First-principles data

r2SCAN+rVV10 run on CoPt3Bi8 in #10 finished: shortest Co–Bi distance = 2.57 Å, shortest Pt–Bi distance = 2.75 Å
DFT-r2SCAN run on Co2Ni8Rh in #12 finished: shortest Co–Co bond length = 2.44 Å, shortest Co–Ni distance = 2.44 Å, shortest Ni–Ni bond length = 2.44 Å, shortest Ni–Rh distance = 2.51 Å
DFT-r2SCAN run on Pt5ZnGa2 in #65 finished: shortest Pt–Zn distance = 2.56 Å, shortest Pt–Ga distance = 2.67 Å
DFT-r2SCAN run on Sr2Ag2Au4Al in I4/mmm finished: shortest Au–Al distance = 2.56 Å, shortest Ag–Al distance = 2.63 Å, shortest Sr–Au distance = 3.27 Å
r2SCAN+rVV10 run on Tl2TcOF5 in #42 finished: shortest Tc–O distance = 1.74 Å, shortest Tc–F distance = 1.90 Å, shortest Tl–F distance = 2.94 Å
DFT-r2SCAN run on K2Sc(CO3)(PO4) in #11 finished: shortest C–O distance = 1.24 Å, shortest P–O distance = 1.54 Å, shortest Sc–O distance = 2.06 Å, shortest K–O distance = 2.55 Å
r2SCAN+U run on Na2FeSnO4 in #10 finished: shortest Sn–O distance = 2.06 Å, shortest Fe–O distance = 2.14 Å, shortest Na–O distance = 2.33 Å
DFT-r2SCAN run on CsNH2 in #1 finished: shortest N–H distance = 1.02 Å, shortest Cs–N distance = 2.99 Å